| Formula | Space group | System | Functional | Remark | Result |
|---|---|---|---|---|---|
| B19 IrW | Pmma, #51 | - | HSE06 hybrid DFT | not checked against measurements | ballistic conductance per area (across the (111) plane) 1.01 ×10¹⁵ S/m²; ballistic conductance per area (mean over all planes) 0.965 ×10¹⁵ S/m² |
| Heusler AlScPd₂ | - | - | HSE06 hybrid DFT | not checked against measurements; the lattice has imaginary phonons at 295 K in one or more functionals | ballistic conductance per area (across the (001) plane) 0.698 ×10¹⁵ S/m²; ballistic conductance per area (across the (110) plane) 0.793 ×10¹⁵ S/m²; ballistic conductance per area (across the (111) plane) 0.858 ×10¹⁵ S/m²; ballistic conductance per area (mean over all planes) 0.789 ×10¹⁵ S/m² |
| CoTaB₂ | Pnma, #62 | at the r2SCAN equilibrium geometry, lattice constants ordered b < a < c | r2SCAN meta-GGA | - | ballistic conductance per area (across the (001) plane) 0.268 ×10¹⁵ S/m²; ballistic conductance per area (across the (100) plane) 0.216 ×10¹⁵ S/m²; ballistic conductance per area (across the (010) plane) 0.256 ×10¹⁵ S/m²; ballistic conductance per area (across the (110) plane) 0.258 ×10¹⁵ S/m²; ballistic conductance per area (across the (101) plane) 0.250 ×10¹⁵ S/m²; ballistic conductance per area (across the (011) plane) 0.262 ×10¹⁵ S/m² |
| SnNi₂Sc₂ | P4/mbm, #127 | DFT-r2SCAN optimised crystal structure | DFT (PBEsol) | - | ballistic conductance per area (across the (001) plane) 0.752 ×10¹⁵ S/m²; ballistic conductance per area (across the (100) plane) 0.453 ×10¹⁵ S/m²; ballistic conductance per area (across the (110) plane) 0.441 ×10¹⁵ S/m²; ballistic conductance per area (across the (101) plane) 0.752 ×10¹⁵ S/m²; ballistic conductance per area (across the (111) plane) 0.736 ×10¹⁵ S/m² |
| Ga | Cmcm, #63 | r2SCAN cell and atomic positions, with b > c > a | DFT (PBEsol) | the lattice has imaginary phonons at 295 K in one or more functionals | ballistic conductance per area (across the (001) plane) 1.26 ×10¹⁵ S/m²; ballistic conductance per area (across the (100) plane) 0.978 ×10¹⁵ S/m²; ballistic conductance per area (across the (010) plane) 1.02 ×10¹⁵ S/m²; ballistic conductance per area (across the (110) plane) 0.992 ×10¹⁵ S/m²; ballistic conductance per area (across the (101) plane) 1.15 ×10¹⁵ S/m²; ballistic conductance per area (across the (011) plane) 1.20 ×10¹⁵ S/m² |
| Rh₃Y₂Ge | R-3m, #166 | DFT-r2SCAN optimised crystal structure | r2SCAN meta-GGA | - | ballistic conductance per area (across the (0001) plane) 0.753 ×10¹⁵ S/m²; ballistic conductance per area (across the (10-10) plane) 0.438 ×10¹⁵ S/m²; ballistic conductance per area (across the (11-20) plane) 0.423 ×10¹⁵ S/m²; ballistic conductance per area (across the (10-11) plane) 0.495 ×10¹⁵ S/m² |
| Li2PtGa | F-43m | - | DFT (PBEsol) | not checked against measurements | ballistic conductance per area (across the (001) plane) 0.911 ×10¹⁵ S/m²; ballistic conductance per area (across the (110) plane) 0.865 ×10¹⁵ S/m²; ballistic conductance per area (across the (111) plane) 0.858 ×10¹⁵ S/m²; ballistic conductance per area (mean over all planes) 0.879 ×10¹⁵ S/m² |
| SnNi₂Zr₂ | P4/mbm, #127 | - | HSE06 hybrid DFT | not checked against measurements; the lattice has imaginary phonons at 295 K in one or more functionals | ballistic conductance per area (across the (001) plane) 0.694 ×10¹⁵ S/m²; ballistic conductance per area (across the (100) plane) 0.231 ×10¹⁵ S/m²; ballistic conductance per area (across the (110) plane) 0.224 ×10¹⁵ S/m²; ballistic conductance per area (across the (101) plane) 0.633 ×10¹⁵ S/m²; ballistic conductance per area (across the (111) plane) 0.587 ×10¹⁵ S/m²; ballistic conductance per area (mean over all planes) 0.416 ×10¹⁵ S/m² |
| Cu₅K₂Te₅ | Cmcm, #63 | crystal structure from r²SCAN, cell edges a, b, c in order of increasing length | DFT (PBEsol) | without dispersion, so weakly bound layers or chains may lie too far apart | ballistic conductance per area (across the (111) plane) 0.272 ×10¹⁵ S/m² |
| PbIn₄Sr₃ | Cmcm, #63 | crystal structure from r²SCAN, cell edges a, b, c in order of increasing length | LAK | - | ballistic conductance per area (across the (111) plane) 0.122 ×10¹⁵ S/m² |
| V₃PN | Cmcm, #63 | r2SCAN cell and atomic positions, with b > c > a | r2SCAN meta-GGA | - | ballistic conductance per area (across the (001) plane) 0.704 ×10¹⁵ S/m²; ballistic conductance per area (across the (100) plane) 0.717 ×10¹⁵ S/m²; ballistic conductance per area (across the (010) plane) 0.511 ×10¹⁵ S/m²; ballistic conductance per area (across the (110) plane) 0.695 ×10¹⁵ S/m²; ballistic conductance per area (across the (101) plane) 0.724 ×10¹⁵ S/m²; ballistic conductance per area (across the (011) plane) 0.645 ×10¹⁵ S/m² |
| Pt₃Sb₂ | Ibam, #72 | r2SCAN-optimized geometry with lattice parameters c < a < b | HSE06 hybrid DFT | - | ballistic conductance per area (across the (111) plane) 0.312 ×10¹⁵ S/m² |
| ZrCoP | Pnma | r2SCAN structure, axes b < a < c | r2SCAN meta-GGA | - | ballistic conductance per area (across the (001) plane) 0.0582 ×10¹⁵ S/m²; ballistic conductance per area (across the (100) plane) 0.0463 ×10¹⁵ S/m²; ballistic conductance per area (across the (010) plane) 0.0730 ×10¹⁵ S/m²; ballistic conductance per area (across the (110) plane) 0.0681 ×10¹⁵ S/m²; ballistic conductance per area (across the (101) plane) 0.0554 ×10¹⁵ S/m²; ballistic conductance per area (across the (011) plane) 0.0706 ×10¹⁵ S/m² |
| OsScB₂ | Pnma, #62 | at the r2SCAN equilibrium geometry, lattice constants ordered b < a < c | r2SCAN meta-GGA | - | ballistic conductance per area (across the (001) plane) 0.233 ×10¹⁵ S/m²; ballistic conductance per area (across the (100) plane) 0.271 ×10¹⁵ S/m²; ballistic conductance per area (across the (010) plane) 0.242 ×10¹⁵ S/m²; ballistic conductance per area (across the (110) plane) 0.263 ×10¹⁵ S/m²; ballistic conductance per area (across the (101) plane) 0.248 ×10¹⁵ S/m²; ballistic conductance per area (across the (011) plane) 0.235 ×10¹⁵ S/m² |
| Bi₄Pt₃La₃ | I-43d, #220 | DFT-r2SCAN optimised crystal structure | HSE06 hybrid DFT | without dispersion, so weakly bound layers or chains may lie too far apart | ballistic conductance per area (across the (001) plane) 0.194 ×10¹⁵ S/m²; ballistic conductance per area (across the (110) plane) 0.183 ×10¹⁵ S/m²; ballistic conductance per area (across the (111) plane) 0.185 ×10¹⁵ S/m² |
| YRh3Si2 | Imma | r2SCAN structure, axes c < a < b | r2SCAN + spin-orbit coupling | - | ballistic conductance per area (across the (111) plane) 0.204 ×10¹⁵ S/m² |
| Ga₁₀NiLa₂ | I4/mmm, #139 | DFT-r2SCAN optimised crystal structure | HSE06 hybrid DFT | - | ballistic conductance per area (across the (001) plane) 0.144 ×10¹⁵ S/m²; ballistic conductance per area (across the (100) plane) 0.319 ×10¹⁵ S/m²; ballistic conductance per area (across the (110) plane) 0.302 ×10¹⁵ S/m²; ballistic conductance per area (across the (101) plane) 0.317 ×10¹⁵ S/m²; ballistic conductance per area (across the (111) plane) 0.301 ×10¹⁵ S/m² |
| MgZn2-type BaNa₂ | - | DFT-r2SCAN optimised crystal structure | DFT (PBEsol) | a lower, magnetic state may exist | ballistic conductance per area (across the (0001) plane) 0.160 ×10¹⁵ S/m²; ballistic conductance per area (across the (10-10) plane) 0.188 ×10¹⁵ S/m²; ballistic conductance per area (across the (11-20) plane) 0.193 ×10¹⁵ S/m²; ballistic conductance per area (across the (10-11) plane) 0.191 ×10¹⁵ S/m² |
| GaRhY | Pnma, #62 | at the r2SCAN equilibrium geometry, lattice constants ordered b < a < c | LAK | - | ballistic conductance per area (across the (001) plane) 0.228 ×10¹⁵ S/m²; ballistic conductance per area (across the (100) plane) 0.454 ×10¹⁵ S/m²; ballistic conductance per area (across the (010) plane) 0.621 ×10¹⁵ S/m²; ballistic conductance per area (across the (110) plane) 0.614 ×10¹⁵ S/m²; ballistic conductance per area (across the (101) plane) 0.376 ×10¹⁵ S/m²; ballistic conductance per area (across the (011) plane) 0.556 ×10¹⁵ S/m² |
| AlPtLu | Pnma, #62 | at the r2SCAN equilibrium geometry, lattice constants ordered b < a < c | r2SCAN meta-GGA | - | ballistic conductance per area (across the (001) plane) 0.311 ×10¹⁵ S/m²; ballistic conductance per area (across the (100) plane) 0.415 ×10¹⁵ S/m²; ballistic conductance per area (across the (010) plane) 0.437 ×10¹⁵ S/m²; ballistic conductance per area (across the (110) plane) 0.448 ×10¹⁵ S/m²; ballistic conductance per area (across the (101) plane) 0.406 ×10¹⁵ S/m²; ballistic conductance per area (across the (011) plane) 0.418 ×10¹⁵ S/m² |
| BaCuSn2 | Cmcm | r2SCAN structure, axes c < a < b | LAK | - | ballistic conductance per area (across the (111) plane) 0.407 ×10¹⁵ S/m² |
| LuSi | Cmcm, #63 | r2SCAN-optimized geometry with lattice parameters c < a < b | r2SCAN meta-GGA | - | ballistic conductance per area (across the (001) plane) 0.766 ×10¹⁵ S/m²; ballistic conductance per area (across the (100) plane) 0.227 ×10¹⁵ S/m²; ballistic conductance per area (across the (010) plane) 0.303 ×10¹⁵ S/m²; ballistic conductance per area (across the (110) plane) 0.244 ×10¹⁵ S/m²; ballistic conductance per area (across the (101) plane) 0.591 ×10¹⁵ S/m²; ballistic conductance per area (across the (011) plane) 0.724 ×10¹⁵ S/m² |
| Zn₅Sr | P6/mmm, #191 | DFT-r2SCAN optimised crystal structure | DFT (PBEsol) | - | ballistic conductance per area (across the (0001) plane) 0.613 ×10¹⁵ S/m²; ballistic conductance per area (across the (10-10) plane) 0.549 ×10¹⁵ S/m²; ballistic conductance per area (across the (11-20) plane) 0.575 ×10¹⁵ S/m²; ballistic conductance per area (across the (10-11) plane) 0.659 ×10¹⁵ S/m² |
| La3Cu4P4O2 | I4/mmm | r2SCAN structure | r2SCAN meta-GGA | - | ballistic conductance per area (across the (001) plane) 0.0607 ×10¹⁵ S/m²; ballistic conductance per area (across the (100) plane) 0.285 ×10¹⁵ S/m²; ballistic conductance per area (across the (110) plane) 0.249 ×10¹⁵ S/m²; ballistic conductance per area (across the (101) plane) 0.283 ×10¹⁵ S/m²; ballistic conductance per area (across the (111) plane) 0.249 ×10¹⁵ S/m² |
| PdBaSb₂ | Cmcm, #63 | r2SCAN cell and atomic positions, with b > c > a | DFT (PBEsol) | without dispersion, so weakly bound layers or chains may lie too far apart | ballistic conductance per area (across the (001) plane) 0.323 ×10¹⁵ S/m²; ballistic conductance per area (across the (100) plane) 0.261 ×10¹⁵ S/m²; ballistic conductance per area (across the (010) plane) 0.149 ×10¹⁵ S/m²; ballistic conductance per area (across the (110) plane) 0.256 ×10¹⁵ S/m²; ballistic conductance per area (across the (101) plane) 0.311 ×10¹⁵ S/m²; ballistic conductance per area (across the (011) plane) 0.317 ×10¹⁵ S/m² |
| AgZr₅Sb₃ | P6₃/mcm, #193 | DFT-r2SCAN optimised crystal structure | DFT (PBEsol) | - | ballistic conductance per area (across the (0001) plane) 0.415 ×10¹⁵ S/m²; ballistic conductance per area (across the (10-10) plane) 0.220 ×10¹⁵ S/m²; ballistic conductance per area (across the (11-20) plane) 0.222 ×10¹⁵ S/m²; ballistic conductance per area (across the (10-11) plane) 0.365 ×10¹⁵ S/m² |
| Pd3In | Pm-3m | r2SCAN structure | HSE06 hybrid DFT | - | ballistic conductance per area (across the (001) plane) 0.664 ×10¹⁵ S/m²; ballistic conductance per area (across the (110) plane) 0.673 ×10¹⁵ S/m²; ballistic conductance per area (across the (111) plane) 0.667 ×10¹⁵ S/m² |
| 1T-Ta₂CS₂ | P-3m1, #164 | DFT-r2SCAN optimised crystal structure | r2SCAN meta-GGA | without dispersion, so weakly bound layers or chains may lie too far apart | ballistic conductance per area (across the (0001) plane) 0.0678 ×10¹⁵ S/m²; ballistic conductance per area (across the (10-10) plane) 0.466 ×10¹⁵ S/m²; ballistic conductance per area (across the (11-20) plane) 0.472 ×10¹⁵ S/m²; ballistic conductance per area (across the (10-11) plane) 0.446 ×10¹⁵ S/m² |
| BaNi2P4 | Immm | r2SCAN structure, axes a < b < c | HSE06 hybrid DFT | - | ballistic conductance per area (across the (111) plane) 0.278 ×10¹⁵ S/m² |
| CsC₈ | P6/mmm, #191 | DFT-r2SCAN optimised crystal structure | DFT (PBEsol) | - | ballistic conductance per area (across the (0001) plane) 0.0792 ×10¹⁵ S/m²; ballistic conductance per area (across the (10-10) plane) 0.414 ×10¹⁵ S/m²; ballistic conductance per area (across the (11-20) plane) 0.429 ×10¹⁵ S/m²; ballistic conductance per area (across the (10-11) plane) 0.343 ×10¹⁵ S/m² |
| CdPd₂Ca₂ | Immm, #71 | crystal structure from r²SCAN, cell edges a, b, c in order of increasing length | LAK | - | ballistic conductance per area (across the (111) plane) 0.574 ×10¹⁵ S/m² |
| B2 CuSc | Pm-3m, #221 | DFT-r2SCAN optimised crystal structure | LAK | - | ballistic conductance per area (across the (001) plane) 0.760 ×10¹⁵ S/m²; ballistic conductance per area (across the (110) plane) 0.854 ×10¹⁵ S/m²; ballistic conductance per area (across the (111) plane) 0.893 ×10¹⁵ S/m² |